DFT results

Within RPBE on r2SCAN geometries, vacancy-assisted cadmium migration in TiRu [Pm3̄m, cubic] (on Ru's site, paired with a vacancy of Ru) (remark: the same calculation in r2SCAN missed its lab check; an upper bound) is found to have an activation energy of diffusion at a fixed vacancy concentration of 3.68 eV.

the Au(111) surface carrying 13.7 adsorbed chlorine atoms per nm², with no termination before adsorption (0.87 nm² cell) was studied in r2SCAN+rVV10 (remark: a rebuilt layer, which a real surface needn't reach; this method missed its lab check on level shifts), where its work function (WF) equals 7.60 eV and its work-function difference, modified minus unmodified surface equals 2.33 eV.